(100) germanium substrate, originally bare with buckled dimers in a p(2×2) pattern, that has taken up 12.5 × 10¹⁴ Br atoms cm⁻², recoil ejection of GeBr2 from the surface, outward momentum normal to the surface imparted to the entire GeBr₂ moiety, attached via 2 Ge–Ge bonds with its Ge lying 1.57 Å beneath the topmost atom, 1.28 nm² simulation cell, 0 K; r2SCAN molecular dynamics (remark: this method missed its lab check on differences between elements' cohesive energies; the threshold for a recoil of one of its atoms alone could be quite different); threshold recoil energy E_th 3.20 eV; recoil-threshold to frozen-atom-removal energy ratio 1.50
(110)-oriented Si slab with one Si-H bond per top atom, to which 1.6 HCl per nm² is then added, recoil ejection of Cl from the surface, momentum imparted along the outward normal to the topmost atom, Cl, held to the surface by 1 Cl-Si bond, 1.25 nm² surface cell at 0 K; r2SCAN molecular dynamics (remark: this method missed its lab check on differences between elements' cohesive energies); E_th (Cl ejected as Cl₂(SiH)) 4.15 eV